Computed values

Crystal; Space group; System; Theory; Remark; Work function [eV]
orthorhombic NiMo2W3(0 1 0) surface; Amm2; 6.4-Å-thick slab; DFT (r2SCAN); -; 4.2
orthorhombic NiCo2AgF8(1 0 0) surface; Cmmm; 9.9-Å-thick slab; DFT (r2SCAN); not the ground state; 6.4
tetragonal Rh8Nb(0 0 1) surface; I4/mmm; 5.7-Å-thick slab; r²SCAN+rVV10; -; 4.9
Zn2Co3Ge2; -; (0001) thin film, approximately 13 Å thick, indexed in the ordered unit cell, with Hg on the outermost Zn sites; DFT (r2SCAN); -; 4.4
tetragonal In5Ir(1 0 0) surface; I4/mcm; 7.1-Å-thick slab; BEEF-vdW; -; 4.2
Ni2Ca2Ge; -; (100) thin film, approximately 9 Å thick, indexed in the ordered unit cell, with Sr on the outermost Ca sites; hybrid DFT (HSE06); -; 2.4
monoclinic Cr2Zr3N5(1 0 0) surface; C2/m; 17.5-Å-thick slab; hybrid DFT (HSE06); -; 4.2
orthorhombic AlPtSc(0 0 1) surface; Pnma; 11.3-Å-thick slab; HSE12s+SOC; -; 3.6
orthorhombic Pt2Ta(0 0 1) surface; Pnma; 8.5-Å-thick slab; hybrid DFT (HSE06); -; 4.1
orthorhombic Mo2W3Nb(1 1 0) surface; Imma; 8.1-Å-thick slab; hybrid DFT (HSE06); -; 4.0
cubic ZnMgSr2(1 1 0) surface; Fm-3m; 8.4-Å-thick slab; DFT (r2SCAN); -; 2.9
monoclinic Sn3TaS4Se4; Pm; free-standing 2D crystal, N = 3 layers; DFT-LDA; -; 5.7
cubic BiZnCu(1 1 0) surface; F-43m; 8.7-Å-thick slab; BEEF-vdW; -; 3.9
monoclinic VP4(0 0 1) surface; C2/m; 14.6-Å-thick slab; DFT-LDA; -; 5.4
SrPd2Si2; -; (100) film, about 8 Å thick, with Pt for the outermost Pd; HISS+SOC; -; 4.0
cubic Rh3Pu(1 1 1) surface; Pm-3m; 6.8-Å-thick slab; rev-vdW-DF2; -; 4.2